[DFT-PBE] CdZnSSe (Cm), neutral Cd interstitial, 36-atom cell: maximum change in position of a host atom = 0.160 Å
[DFT-PBEsol] Mg₂Hg (Pnma), neutral interstitial Hg, cell size N_atoms = 24: maximum change in position of a host atom = 1.413 Å
[DFT-PBEsol] Ti₂NO (R3̄m), neutral interstitial N, cell size N_atoms = 28: maximum change in position of a host atom = 0.484 Å
[DFT-PBE] HfZr₂N₃ (P2/m), neutral interstitial N, cell size N_atoms = 24: maximum change in position of a host atom = 0.304 Å
[DFT-PBE] Pb3ZrTi2O9 (Cmm2), neutral Ti vacancy, 30-atom cell: maximum change in position of a host atom = 1.098 Å
[DFT-r2SCAN] ScZnSi (P6̄m2), neutral interstitial Zn, cell size N_atoms = 36: maximum change in position of a host atom = 0.681 Å
[DFT-PBEsol] Hf₂ZrNbO₈ (Amm2), neutral O vacancy (site 2 of 6), cell size N_atoms = 24: maximum change in position of a host atom = 0.283 Å
[r2SCAN+D3(BJ)] SbSeI (antimony selenoiodide) (Pnma), neutral interstitial I, cell size N_atoms = 24: maximum change in position of a host atom = 1.654 Å
[DFT-r2SCAN] ordered Ca₀.₇₅Sr₀.₂₅ (Pm3̄m), neutral C interstitial, cell size N_atoms = 32: maximum change in position of a host atom = 0.285 Å
[DFT-PBEsol] HfO2 (P42/nmc), neutral Hf interstitial, 48-atom cell: maximum change in position of a host atom = 0.168 Å
[DFT-PBEsol] HfSi₃O₈ (C2), neutral interstitial Si, cell size N_atoms = 24: maximum change in position of a host atom = 1.082 Å
[DFT-PBEsol] HfZr3O8 (Amm2), neutral O vacancy (site 1 of 6), 24-atom cell: maximum change in position of a host atom = 0.145 Å
[DFT-PBEsol] CSi₇ (Amm2), neutral Si vacancy (site 3 of 5), cell size N_atoms = 32: maximum change in position of a host atom = 0.596 Å
[DFT-r2SCAN] tetragonal Zr₂Fe, neutral interstitial Zr, cell size N_atoms = 24: maximum change in position of a host atom = 0.390 Å
[DFT-r2SCAN] PbCl₂ (lead(II) chloride) (Fm3̄m), neutral Cu interstitial, cell size N_atoms = 24: maximum change in position of a host atom = 1.317 Å
[rev-vdW-DF2] 1T-titanium(IV) sulfide (P3̄m1), neutral N interstitial, 27-atom simulation cell, +1% equibiaxial strain parallel to (0001): maximum change in position of a host atom = 0.839 Å
[DFT-PBEsol] Si₂N₂O (disilicon dinitride oxide) (Cmc2₁), neutral Cu interstitial, cell size N_atoms = 30: maximum change in position of a host atom = 0.158 Å
[DFT-PBEsol] hexagonal WSi2 (P6222), neutral O interstitial, 27-atom cell: maximum change in position of a host atom = 0.338 Å
[DFT-PBE] CaO (quicklime) (I4/mmm), neutral Li interstitial, 32-atom simulation cell, +3% equibiaxial strain parallel to (001): maximum change in position of a host atom = 0.255 Å
[DFT-PBE] Co₂NiSi₆ (P3̄m1), neutral N interstitial, cell size N_atoms = 36: maximum change in position of a host atom = 0.326 Å
[DFT-r2SCAN] YTaO4 (I-4m2), neutral O vacancy (next to 2 Ta), 30-atom cell: maximum change in position of a host atom = 0.115 Å
[DFT-PBEsol] CaZnO2 (P3m1), neutral Zn interstitial, 36-atom cell: maximum change in position of a host atom = 2.096 Å
[DFT-PBEsol] MoAl₁₂ (Im3̄), neutral H interstitial, cell size N_atoms = 26: maximum change in position of a host atom = 0.021 Å
[DFT-PBEsol] RbMg₄ScAs₄ (P2/m), neutral interstitial Sc, cell size N_atoms = 30: maximum change in position of a host atom = 0.296 Å